First-principles data

We ran PBEsol on C5 N1 V3 Zr3 (space group P4/mmm, No. 123) and found that its magnetic moment per atom is 0.03 μB per atom.

When Hg1 Sn1 Sr1 (space group P63mc, No. 186) (uniaxial [0001] strain of +1%) is calculated with r²SCAN+SOC, the electronic DOS in a window of about ±0.2 eV centered on the Fermi energy is 0.121 states/eV per atom, the strain energy per atom is 0.085 meV per atom and the uniaxial stress (tension positive) is 0.084 GPa.

We ran HSE06 on Ti2ZnN (space group Cmcm) and found that its volume per atom is 12.6 Å³/atom.

We ran BEEF-vdW on CaCu4As2 (space group R-3m) (+4.5% shear strain between [0001] and [1-100]) and found that its electronic DOS in a window of about ±0.2 eV centered on the Fermi energy is 0.172 states/eV per atom, its strain energy per atom is 1.961 meV per atom and its shear stress is 0.869 GPa.

We ran LDA on Al1 As1 La1 P1 (space group P-4m2, No. 115) (lattice parameters set to InAlPAs values) and found that its electronic DOS in a window of about ±0.2 eV centered on the Fermi energy is 0.169 states/eV per atom.

When Ag1 In1 Sn2 (space group Pmm2, No. 25) is calculated with r²SCAN, the volume per atom is 24.3 Å³/atom.

We ran PBEsol+DMFT on Fe3Si (triiron silicide) (space group Fm-3m, No. 225) (under uniaxial strain of -2.4% in the [001] direction, other dimensions fixed) and found that its maximum long-time d-shell magnetic moment in the paramagnetic phase is 2.316 μ_B and its largest instantaneous d-electron local moment is 2.590 μ_B.

We ran PBEsol on Al1 Au1 Ta1 (space group P63/mmc, No. 194) and found that its K0 is 184 GPa.

We ran r²SCAN on Ag1 Ga2 Ge1 (space group P4/mmm, No. 123) (remark: doubtful: it relaxed to a cell whose proportions differ from the given one's by over 8%) and found that its electronic DOS in a window of about ±0.2 eV centered on the Fermi energy is 0.326 states/eV per atom, its average Fermi velocity is 12.18 10⁵ m/s, its Hill-averaged shear modulus GH is 4.49 GPa, its Hill Young's modulus EH is 13.19 GPa, its single-crystal elastic constant C11 is 80.79 GPa and its single-crystal elastic constant C12 is 69.20 GPa.

When BaMgBiF (space group P4/nmm) (-1% biaxial strain in the (001) plane) is calculated with PBEsol (remark: doubtful), the mean high-frequency relative permittivity is 8.283 and the n_avg (long-wavelength limit, mean over directions) is 2.878.

When Cl4 F2 Rb2 Sn1 (space group C2/m, No. 12) is calculated with PBEsol, the volume per atom is 26.6 Å³/atom.

When WTiSiGe3 (space group C2) is calculated with r²SCAN, the e-ph coupling constant is 0.438 and the electronic mean free path ℓ at 300 K is 5.057 nm.

When In3 Rh2 (space group P-3m1, No. 164) (uniaxial [0001] strain of -2.4%) is calculated with r²SCAN, the strain averaged over the two transverse directions is 0.690 %.

We ran LDA on Co1 Ir3 Ta2 (space group R-3m, No. 166) and found that its electronic DOS in a window of about ±0.2 eV centered on the Fermi energy is 1.296 states/eV per atom.

We ran HSE06 on Ge1 Si5 (space group P3m1, No. 156) and found that its calculated band gap is 1.13 eV.

When Mg3RhGa2 (space group Immm) is calculated with HSEsol (remark: doubtful: it relaxed to a cell whose proportions differ from the given one's by over 8%), the calculated band gap is 0.00 eV.

When Al1 B3 N3 P1 (space group R3m, No. 160) is calculated with MS-PBEl, the calculated band gap is 0.00 eV.

When Pd3Cu2Ge (space group Cmmm) (-3% uniaxial strain along [010], other dimensions held) is calculated with PBEsol, the electronic DOS in a window of about ±0.2 eV centered on the Fermi energy is 0.249 states/eV per atom, the strain energy per atom is 9.940 meV per atom and the uniaxial stress (tension positive) is -8.255 GPa.

We ran HSE06 on Cs2PtS2 (space group Immm) (remark: doubtful) and found that its conduction-band effective mass is 0.92 m_0.

We ran PBEsol on ordered SnSe0.8Te0.2 (space group I4/mmm, No. 139) and found that its single-crystal elastic constant C44 is 14.35 GPa, its Poisson's ratio νH in the Hill approximation is 0.276, its polycrystalline longitudinal elastic wave velocity vl is 3.795 km/s, its polycrystalline shear wave velocity is 2.110 km/s and its Debye temperature from elastic wave velocities is 232.3 K.

When Ag1 Au1 In2 (space group Fm-3m, No. 225) (lattice parameters set to Mg2AuAg values) is calculated with r²SCAN (remark: doubtful), the average Fermi velocity is 10.94 10⁵ m/s.

We ran GFN1-xTB (tight binding) on ordered Si0.5Ge0.5 (space group P-6m2, No. 187) and found that its E − EZB is 6.76 meV per atom.

When Si2 V1 W1 (space group P-6m2, No. 187) is calculated with HSE06, the calculated band gap is 0.00 eV.

We ran r²SCAN on Ba1 Pd1 Y3 (space group Pm-3m, No. 221) (remark: without LO-TO splitting) and found that its top zone-centre optical mode is 187 1/cm.